Calculated properties

compound, symmetry, case, measured, functional, remark, result
TaNbN, "Cm, no. 8", -0.8% uniaxial strain along [100], -, PBE, -, calculated E_gap 0.00 eV
titanium(III) nitride, -, -, "formation enthalpy -336 kJ/mol (NaCl type, 298 K)", LDA, -, heat of formation -2.18 eV/atom
matlockite-type SrFBr, "P4/nmm, no. 129", -2% uniaxial strain along [110], -, PBE, -, static k value 9.5
Ag₆ZnSn, "Pmm2, no. 25", "+2.4% biaxial strain in the (100) plane, other dimensions held", -, PBEsol, -, average nearest-neighbor distance 2.883 Å; minimum first-shell distance around Ag 2.855 Å; first-shell Ag bond distance (max.) 3.113 Å
CuAsSe₂, "P4̄m2, no. 115", -, -, PBEsol, -, average DOS within approximately ±0.2 eV of the Fermi level 0.361 states/eV per atom; average band velocity magnitude at EF 3.983 10⁵ m/s
TiIrO₃, "R3c, no. 161", at 5 GPa, -, PBE+U, -, net magnetic moment μ 0.20 μ_B/atom
WRu₆, "I4/mmm, no. 139", -, -, PET-OMat-S (machine-learned potential), -, heat of formation 0.11 eV/atom
InGaAsSb, "P3m1, no. 156", -2.4% biaxial strain in the (0001) plane, -, PBE+D3, -, average DOS within approximately ±0.2 eV of the Fermi level 0.143 states/eV per atom
Ga₂B₃N₃As₂, "Cm, no. 8", -, -, PBEsol, -, volume per atom 11.1 Å3/atom
CdZn₄S₅, "I4̄m2, no. 119", -, -, PBE, -, lowest zone-centre optic mode frequency (negative when imaginary) 34.19 cm^-1
NiFe, "Pmmn, no. 59", "+2% biaxial strain in the (001) plane, other dimensions held", "unstrained Fe0.5Ni0.5 (alloy, Fm-3m): ordered moment 2.54 μB (single crystal, for Fe, 300 K, disordered, neutron scattering)", LDA, -, average DOS within approximately ±0.2 eV of the Fermi level 0.939 states/eV per atom; average band velocity magnitude at EF 2.752 10⁵ m/s; spin polarisation in the vicinity of the Fermi level -58.57 %; maximum local spin moment 2.560 μ_B
SnC₃O₈, "C2, no. 5", -, -, r2SCAN, -, average distance from the Sn site to its 4 nearest neighbors 2.006 Å
Sn₂ZrPbO₆, "Fm3̄m, no. 225", -, -, HSE06@PBE, -, calculated E_gap 2.86 eV
Hg₈S₇Se, "P3m1, no. 156", -, -, Stillinger-Weber (force field), -, volume per atom 25.5 Å3/atom
CuAlTi2O6, R3, -1.5% biaxial strain in the (0001) plane, -, r2SCAN, doubtful: two programs disagree under PBEsol, hole eff. mass (directional harmonic avg.) 4.236 mₑ
MnTiO₂Br₂, "Pmm2, no. 25", -, -, LDA, -, net magnetic moment μ 0.83 μ_B/atom
rock-salt zirconium(III) nitride, "Fm3̄m, no. 225", -1.6% uniaxial strain along [110], -, PBEsol, -, average DOS within approximately ±0.2 eV of the Fermi level 0.321 states/eV per atom; average band velocity magnitude at EF 10.31 10⁵ m/s; strain energy 3.086 meV/atom; uniaxial stress σ (positive in tension) -5.434 GPa
zinc-blende SiSn, -, "+2% uniaxial strain along [111], other dimensions held", -, GW (G0W0@PBE), -, calculated lowest direct bandgap 0.690 eV
magnesium monoxide, -, +2% uniaxial strain along [111], -, WC, -, hole eff. mass (directional harmonic avg.) 0.857 mₑ
Zn₅Se₂Te₃, "Cm, no. 8", -, -, MACE-MPA-0+D3(BJ) (machine-learned potential), -, volume per atom 26.1 Å3/atom
AgCuBr₂, "R3̄m, no. 166", -, -, PBEsol, -, lowest zone-centre optic mode frequency (negative when imaginary) -26.61 cm^-1
anti-CdCl2-type dicesium oxide, -, +2.4% biaxial strain in the (0001) plane, -, r2SCAN, without LO-TO splitting, highest-frequency Γ mode without LO–TO splitting 262 cm^-1
ZnCd3S3Se, P1, -, -, SevenNet-0+D3(BJ) (machine-learned potential), -, volume per atom 24.5 Å3/atom
CdZn₂S₂Se, "I4̄m2, no. 119", -, -, HSE06, -, calculated lowest direct bandgap 2.495 eV
Cd₂HgZnS₄, "P3m1, no. 156", -0.8% biaxial strain in the (0001) plane, -, PET-OMAD-S (machine-learned potential), -, volume per atom 23.2 Å3/atom
MnSe, R-3m, -, "MnSe (cubic, Fm-3m): density 5.35 g/cm³", PBEsol, -, unit-cell parameter a 3.750 Å; c 9.141 Å; density ρ 5.991 g/cm³; average nearest-neighbor distance 2.647 Å; minimum first-shell distance around Mn 2.647 Å; first-shell Mn bond distance (max.) 2.648 Å
Rb₆PbO₅, "I4mm, no. 107", -, -, PBE0@PBE, -, calculated E_gap 3.17 eV
AgInCl4, C2/m, -, -, r2SCAN, -, average electron effective mass 0.50 mₑ
NbSi3C4, P3m1, -, -, MACE-MPA-0 (machine-learned potential), -, lowest zone-centre optic mode frequency (negative when imaginary) 98.75 cm^-1
GeSi2, P3m1, -2.4% biaxial strain in the (11-20) plane, -, PBEsol, -, strain energy 14.73 meV/atom; average in-plane stress (tensile positive) -4.700 GPa
gadolinium(III) nitride, "Fm3̄m, no. 225", "-4.5% biaxial strain in the (001) plane, other dimensions held", -, PBEsol, -, average nearest-neighbor distance 2.352 Å; minimum first-shell distance around N 2.352 Å; first-shell N bond distance (max.) 2.462 Å
caesium tin iodide, "Pm3̄m, no. 221", on the lattice of CsSnBr3, -, PBEsol+D3(BJ), -, Voigt–Reuss–Hill shear modulus 13.62 GPa; Young's modulus (Voigt–Reuss–Hill average) 36.95 GPa; single-crystal elastic constant C11 96.24 GPa; single-crystal elastic constant C12 16.24 GPa; single-crystal elastic constant C44 5.27 GPa; polycrystalline Poisson's ratio ν (Hill average) 0.356